F-terminated α-quartz SiO2(0001) (9.7 F/nm²), etch step (*O)SiF3 + ClF3(g) → *OClF2 + SiF4(g) (ClF3 breaking the last Si-O back bond; once the site has reacted with 1 HF), simulation box with 1.44 nm² in-plane area; rev-vdW-DF2//r2SCAN+rVV10 (remark: not checked against measurements); adsorption energy before reaction (negative if bound) -0.21 eV; reaction energy (from the separated reactants to the separated products) -0.08 eV; reaction energy (from the separated reactants to the separated products, at the best site found) -0.26 eV; reaction energy (from the separated reactants to the adsorbed products, before desorption) -0.25 eV
vacant N site near the junction of Si2N2O with the (001) surface of Si, a-Si2N2O, 3.3 Å from interface 1, 3-Si-bonded site, E_F at Si VBM, chemical potential from the N2 molecule; HISS (remark: one site in one model; not checked against measurements); formation energy (charge +1) 4.11 eV; formation energy (charge 0) 4.85 eV; formation energy (charge -1) 6.23 eV
Si–O bond cleavage by aqueous H2F3⁻ in the low-k organosilicate cluster model Si(OSiH3)(CH3)2-OSiH3, associative pathway, 3 additional explicit waters, etchant concentration 1 mol/L; r2SCAN-D4/SMD//B3LYP-D4 (remark: this method missed its lab check; a lower path may exist); Gibbs energy barrier at 25 °C (largest rise from the reactants or any minimum reached first) 72.4 kJ/mol; log10 of the Eyring rate per bond in s⁻¹ (25 °C, 1 mol/L of etchant) 0.1
hafnon (hafnium silicate), complex formed by a titanium-on-hafnium substitution and an yttrium-on-hafnium substitution (Ti(Hf)–Y(Hf)), charge 0, spin 1/2, about C1 symmetry, nucleus: Hf with 8 O at 2.08 to 2.69 Å, 4.74 Å from the atom with the most spin; r2SCAN on HSE06 geometries; net spin on the atom (in its Voronoi cell) 0.000 electrons
the gas-phase ligand exchange Ti(CH3)Cl3 + SiH2Cl2 → TiHCl3 + SiHCl2CH3; ωB97M-V//ωB97X-D3(BJ) (remark: not checked against measurements); activation enthalpy at 298 K (from separated reactants, singlet path) 111.8 kJ/mol
HfF4(100) surface, reaction Hf(dmae)2* + F* + Hdmae(g) → Hf(dmae)3* + HF(g) (dmae = 2-dimethylaminoethoxide) at a top Hf atom (originally bonded to 6 F), periodic surface cell, 1.52 nm² in area; r2SCAN+rVV10 (remark: not checked against measurements; a state may be metastable); reaction energy of the ligand's uptake 0.07 eV
clean (001) face of TiSi2 in the C54 structure, surface Ti atom (bonded to 8 Si, and to C of the adsorbate; level with the adsorbate-free surface's top heavy atom) beside reacted SiMe3F (split into C3H9Si (on Si and Ti) and F (on Ti)), adsorbate coverage of 0.64 per nm²; r2SCAN+rVV10 (remark: the thin slab distorts; the surface is metastable, as it has a lower form; other products may be lower); shortest bond length Ti-Si 2.56 Å; longest bond length Ti-Si 2.97 Å; bond length Ti-C (to the adsorbate) 2.70 Å
zinc blende gallium phosphide, complex formed by a magnesium-on-gallium substitution and a phosphorus monovacancy (Mg(Ga)–V(P)), charge -3, spin 1/2, about Cs symmetry, nucleus: P with 3 Ga at 2.33 to 2.34 Å and 1 Mg at 2.59 Å, 4.28 Å from the atom with the most spin, mean of 2 alike; r2SCAN on HSE06 geometries; net spin on the atom (in its Voronoi cell) 0.009 electrons
H2O adsorbed on the Rh(211) surface with 1.7 preadsorbed Cp ligands per nm², slab area 1.78 × 10⁻¹⁴ cm² per cell; r2SCAN+rVV10//rev-vdW-DF2 (remark: the same calculation in rev-vdW-DF2 missed its lab check on clean surfaces; the search may have missed a lower arrangement of the layer; the slab's lower magnetic state isn't used; the clean surface's cell may differ in width); change in adsorption energy from the clean surface (positive if weaker) 0.02 eV
Zr in place of one Ti atom 4.2 Å below the Al-terminated γ-TiAl(110) surface, indices of the four-atom cell; r2SCAN+rVV10 on rescaled rev-vdW-DF2 geometries (remark: the same calculation in rev-vdW-DF2 missed its lab check on pure metals; the slab may have a lower magnetic state); substitution energy (Zr taken from solid Zr, Ti returned to solid Ti) 0.12 eV
bare θ-TaN(0001), ending in Ta, Cl atom (bonded to 3 Ta of the surface; one of 2 alike) of reacted HfCl4 (split into Cl2Hf (on Ta) and 2 × Cl (on Ta)), adsorbate coverage of 1.12 per nm²; r2SCAN ΔSCF on r2SCAN+rVV10 geometries (remark: not checked against measurements; the surface is metastable, as it has a lower form; other products may be lower); core-level Cl 2p3/2 binding-energy shift (relative to Cl bonded to Hf in gaseous HfCl4, after adding the adsorbate-free surface's work function) -0.74 eV; initial-state part of the Cl 2p3/2 shift (relative to Cl bonded to Hf in gaseous HfCl4, after adding the adsorbate-free surface's work function) 2.15 eV; final-state (screening) part of the Cl 2p3/2 shift (relative to Cl bonded to Hf in gaseous HfCl4, after adding the adsorbate-free surface's work function) -2.89 eV
gas-phase dissociative ionization e⁻ + CoCp(CO)(OH2) → Co(CO)(OH2) + Cp⁺ + 2 e⁻; PBE0-D3(BJ)//ωB97X-D3(BJ) (remark: not checked against measurements; a ground state's spin is unsure); thermochemical threshold energy at 0 K 11.28 eV
α-In2Se3-structured AlGaSe2Te monolayer ordered Se-Al-Te-Ga-Se from its bottom face, relaxed from a polar starting structure with the fourfold-coordinated metal at the bottom and the sixfold-coordinated one on top; PBEsol (remark: not checked against measurements; rough, as the gap is nearly or fully closed; the polar form is unstable; another form is lower than the polar one); valence band maximum relative to the vacuum above -4.897 eV; conduction band minimum relative to the vacuum above -5.133 eV
H-decorated As_Si near the interface of a HfO2/SiO2 stack on Si0.75Ge0.25(001) strained to the Si lattice, 3.1 Å into the Si0.75Ge0.25 from interface 1, its upper (001) face against SiO2; r2SCAN (remark: one site in one model; one charge is only metastable; the passivant doesn't stay bonded at the defect; the same calculation in HSE06 missed its lab check); transition level above valence band of Si0.75Ge0.25 (+2/+1) -0.22 eV; transition level above valence band of Si0.75Ge0.25 (+2/0) -0.26 eV; transition level above valence band of Si0.75Ge0.25 (+1/0) -0.30 eV
w-aluminum nitride, complex formed by a germanium-on-aluminum substitution and a hafnium-on-aluminum substitution (Ge(Al)–Hf(Al)), charge +1, spin 1/2, about C1 symmetry, nucleus: N with 2 Al at 1.87 to 1.88 Å, 1 Ge at 1.94 Å and 1 Hf at 2.05 Å, 1.94 Å from the atom with the most spin; HSE06 (remark: this charge is never the stable one); principal ¹⁴N hyperfine value (smallest in size) 29.6 MHz; principal ¹⁴N hyperfine value (middle in size) 30.0 MHz; principal ¹⁴N hyperfine value (largest in size) 46.1 MHz; core-polarization part of the isotropic ¹⁴N hyperfine coupling -4.75 MHz
gaseous TeH(NEt2), name: (diethylamido)hydridotellurium; ωB97M-V//ωB97X-D3(BJ) (remark: not checked against measurements); vertical ionization energy 8.22 eV; adiabatic electron affinity (the anion is in loosely held pieces) 0.74 eV; anion vertical detachment energy (the anion is in loosely held pieces) 2.31 eV
normal Ge–Ge bond with one extra H near the interface of Ge(001) with nitrided GeO2, 1.1 angstroms inside the germanium from interface 2; TASK (remark: one site in one model; shallow levels aren't counted; the passivant doesn't stay bonded at the defect; the defect moves or rebonds away from this site; its depth differs with its charge); stable charge with the Fermi level at the VBM of Ge 1 e; stable charge with the Fermi level at the CBM of Ge -1 e
Ru(C3H3O4)(H2O)4⁺ (aq), octahedral, singlet, ligand bound by 2 carboxyl O, protonated at carboxyl O; ligand, in any protonation state: malonate; ωB97M-V/SMD//B3LYP-D4 with 12 explicit outer waters; total intrinsic atomic orbital charge on the outer waters 0.40 e
bare α-Al2O3(0001), band of the Al-N stretch of N bonded to Al and two C (mixed with the motion of the slab's own bonds; symmetric N-C stretch of CH3 bonded to N; one mode per cell) at the reacting site after the step SiMe2(NMe2)2 → SiMe2(NMe2)* + NMe2*, 1.4 nm² cell; PBEsol (remark: not checked against measurements; other bonds also changed, which the equation doesn't show; the product may have lower forms; less sure, as it couples to atoms that were held); infrared intensity (per cell, field normal to the surface) 36 km/mol
amorphous Ga-Zn mixed oxide with a molar Ga-to-Zn ratio of 1:2, H atom (neighbours Ga at 1.57 Å (which has 3 O), Zn at 1.99 Å (3 O); nearest O at 2.54 and 2.56 Å) at an O vacancy holding two H (charge 0; as two H on metals; the missing O was bonded to 1 Ga and 3 Zn; nearest metals Ga at 1.7 Å, Zn at 2.2 Å, Zn at 2.4 Å, Zn at 2.5 Å and Zn at 3.3 Å); r2SCAN (remark: such values missed their lab check, which had only other elements; a learned potential made the glass; includes a lasting rearrangement of the glass); quadrupole coupling C_Q of ²H 0.075 MHz; field-gradient asymmetry η 0.17
amorphous Hf2Si2O5N2, reaction Hf-N + HCl → Hf-Cl + H-N of one molecule with one Hf-N bond, at the bond with the lowest transition state found; r2SCAN+rVV10 (remark: barely checked against measurements; a learned potential made the glass; probably about 0.2 eV too low, to judge by coupled cluster on molecules; the search is unsure in glasses with a metal; the molecule may have easier ways to react; the attacked bond doesn't fully break); activation barrier (from the molecule's lowest state beside the bond) 0.43 eV
sublimation 1/2 In2(C2H6NO)2(Et)4(s) → InC6H16NO(g) (C2H6NO has SMILES NCC[O-]), hypothetical molecular crystal isostructural with its aluminum counterpart, space group P21/c, 2 formula units per primitive cell; r2SCAN+rVV10//rev-vdW-DF2 (remark: the same calculation in rev-vdW-DF2 missed its lab check on differences between like compounds); static sublimation energy (no vibrations) 145.4 kJ/mol; sublimation enthalpy at 298 K 141.3 kJ/mol
adsorbate-free Si0.5Ge0.5(100) with p(2×2) dimer buckling, one impact of a neutral 35 eV Ar atom, perpendicular incidence, impact site 0.1 Å from the centre of the largest hollow among the top atoms, path missing Ge (2.9 Å below the top) by 0.51 Å and Ge (4.3 Å below the top) by 1.52 Å, slab temperature 0 K, depth origin at the host's highest atom, increasing downward; r2SCAN molecular dynamics (remark: one trajectory, not a mean); kinetic energy of the slab (at 1 fs) 0.00 eV; kinetic energy of the slab (at 6 fs) 0.00 eV; kinetic energy of the slab (at 11 fs) 0.00 eV; kinetic energy of the slab (at 16 fs) 0.01 eV; kinetic energy of the slab (at 21.2 fs) 0.05 eV; kinetic energy of the slab (at 26.8 fs) 0.46 eV
4H-SiC(11-20) with all other sites capped by H, reaction C2H4(g) → C2H4* (addition to dangling bonds; one C atom bonds to each site) at two top atoms that face each other across a trough (bare Si and bare C), slab model with a 1.07 nm² lateral cell; r2SCAN+rVV10 (remark: not checked against measurements); reaction energy (from the separated reactants to the product) -3.69 eV
cubic indium oxide, beryllium-on-indium substitution (Be(In)), charge 0, spin 1/2, on the In site with 6 O at a mean 2.19 Å, about C1 symmetry, nucleus: In with 6 O at 2.11 to 2.25 Å, 2.25 Å from the atom with the most spin; r2SCAN on HSE06 geometries (remark: a lower, rearranged state exists; the isotropic part lacks core polarization); isotropic ¹¹⁵In hyperfine coupling a -63.5 MHz; axial ¹¹⁵In hyperfine coupling b (A∥ = a + 2b) -2.43 MHz
vacant N site near the junction of Si3N4 with the (001) surface of Si, 0.5 Å into the Si from interface 2, total charge +1, reaction: among the atoms of the N vacancy + H2, a step that breaks Si-Si and H-H and forms Si-H, Si-H and Si-H; HISS (remark: one path at one site in one model; a more direct path may be much lower; not checked against measurements); forward barrier 0.47 eV; reverse barrier 1.64 eV
reaction Al(EtCp)(CH3)* → Al(EtCp)* + CH3* on Al-terminated Ni2Al3(10-11); r2SCAN+rVV10//rev-vdW-DF2 (remark: the same calculation in rev-vdW-DF2 missed its lab check; an adsorbate's ring lies on the surface, and has nearly left its metal; the barrier may be too low, as DFT didn't follow the whole path); activation barrier from the adsorbed reactant 0.35 eV
clean bixbyite Y2O3(111) surface, O atom (in C5HF6O2; bonded to C, and to 2 Y of the surface) of reacted hexafluoroacetylacetone (enol) (split into C5HF6O2 (on Y) and H (on O)), adsorbate coverage of 0.52 per nm²; r2SCAN ΔSCF on r2SCAN+rVV10 geometries (remark: not checked against measurements; other products may be lower; less sure, as electrons probably drifted into a level that the hole pulls down); core-level O 1s binding-energy shift (relative to O bonded to C in gaseous Hhfac) -1.47 eV; final-state (screening) part of the O 1s shift (relative to O bonded to C in gaseous Hhfac) -1.48 eV
clean anatase TiO2(101) surface, surface Ti atom (bonded to 5 O, and to S of the adsorbate; 0.8 Å below the adsorbate-free surface's top heavy atom) beside intact adsorbed BuSH, adsorbate coverage of 0.86 per nm²; PBEsol ΔSCF on r2SCAN+rVV10 geometries (remark: its lab check passed, but had no case like this; less sure for a transition metal in a compound); core-level Ti 2p3/2 binding-energy shift (relative to the substrate's own line) -0.14 eV
monoclinic hafnium oxide, complex formed by an indium-on-hafnium substitution and a sulfur-on-oxygen substitution (In(Hf)–S(O)), lowest-energy configuration for each charge state; HSE06 (remark: not checked against measurements); transition level above the valence band top at a hydrostatic volume change of -1.5% (+1/-1) 2.196 eV; transition level above the valence band top at a hydrostatic volume change of +1.5% (+1/-1) 2.203 eV; transition level above the valence band top at -2% biaxial strain in the (001) plane (+1/-1) 2.330 eV; transition level above the valence band top at +2% biaxial strain in the (001) plane (+1/-1) 2.128 eV; transition level above the valence band top at -1% strain under uniaxial stress along [100] (+1/-1) 2.208 eV; transition level above the valence band top at +1% strain under uniaxial stress along [100] (+1/-1) 2.188 eV
bare ruthenium (0001) substrate, band of the antisymmetric deformation of CH3 bonded to O (2 modes per cell) at the reacting site before the step OMe* → O* + CH3* (earlier: OMe is adsorbed alone), computational cell 1.0 nm² in area; PBEsol (remark: not checked against measurements); infrared intensity (per cell, field normal to the surface) 0.0 km/mol
monoclinic gallium oxide, complex formed by a calcium-on-gallium substitution and a zirconium-on-gallium substitution (Ca(Ga)–Zr(Ga)), charge +1, spin 1/2, on the Ga site with 6 O at a mean 2.00 Å and the Ga site with 6 O at a mean 2.00 Å, about C1 symmetry, nucleus: Ga with 4 O at 1.80 to 1.91 Å, 1.91 Å from the atom with the most spin; r2SCAN on HSE06 geometries; quadrupole coupling eQVzz/h of ⁶⁹Ga 32.7 MHz; net spin on the atom (in its Voronoi cell) -0.006 electrons